{"formula": "BaCuTe2", "sg": "P4/nmm", "case": "(001) surface", "xc": "r2SCAN+rVV10", "surface energy σ [J/m²]": 0.31}